Computed values

| compound | symmetry | system | functional | remark | result | observed |
|---|---|---|---|---|---|---|
| InAlSe<sub>2</sub>Te | No. 8 | - | PBE+D3(BJ) | - | lattice constant a 6.826 Å; lattice constant b 3.874 Å; lattice constant c 9.632 Å; density 5.572 g/cm³; mean distance to the nearest neighbour 2.619 Å; β of the conventional cell 90.28 ° | - |
| CoAg | P-6m2 | (11-20) surface, 4.0 Å film | DFT-PBE | - | work function 4.15 eV | - |
| As<sub>2</sub>Te<sub>3</sub> | No. 12 | - | PBE+D3 | - | calculated smallest direct gap 0.443 eV | band gap 1.0 eV (monoclinic, 0 K) |
| NbGaC<sub>2</sub> | No. 164 | - | DFT-PBE | - | density of states within about 0.2 eV of the Fermi level 0.120 states/eV per atom | - |
| CrF<sub>3</sub> | No. 167 | - | DFT-r2SCAN | - | lattice constant a 4.917 Å; lattice constant c 13.27 Å | a = 4.98, c = 13.22 Å (trigonal) |
| TlGaSe<sub>2</sub> | No. 140 | - | GW (G0W0 from PBE) | - | calculated band gap 0.98 eV | TlGaSe2 (C2/c): band gap 1.93 eV (indirect) |
| B11 TiAg | P4/nmm | (100) surface, 7.2 Å film | DFT-r2SCAN | - | density of states within about 0.2 eV of the Fermi level 0.808 states/eV per atom | - |
| GeSb<sub>2</sub>Te<sub>4</sub> | No. 160 | Mg<sub>Sb</sub> center (site 2 of 2), 1-in-8 replacement | DFT (LDA) | - | calculated widest gap near the Fermi level 0.285 eV; calculated gap between filled and empty levels 0.000 eV | - |
| ZnCd3Te2Se2 | Fmm2 | - | DFT-PBE | - | calculated band gap 0.45 eV | - |
| W<sub>3</sub>Ge<sub>2</sub>Si<sub>4</sub> | No. 12 | - | DFT-PBEsol | - | shortest distance between two atoms 2.582 Å | - |
| LaNdO<sub>3</sub> | No. 156 | - | DFT (LDA) | - | largest spin moment on one atom 2.803 μB | - |
| ZrTa2C3 | P-3m1 | Ti substituting for Zr, 1 in 4 | optB86b-vdW | doubtful: it includes the strain energy of another functional's geometry | substitution energy 0.25 eV | - |
| ordered BiSbTe<sub>0.5</sub>Se<sub>2.5</sub> | - | isolated sheet | DFT-HSE06 | - | ionization energy 6.06 eV | - |
| GaS | R-3m | sheet, 4 layers | PBE+D3(BJ) | - | cleavage energy 0.31 J/m² | - |
| MgZnSe2 | R3m | (11-20) surface, 4.0 Å film | HSE06@PBE | - | calculated band gap 3.75 eV | - |
| AlIn2BN4 | Cm | - | DFT-PBEsol | - | calculated band gap 0.57 eV | - |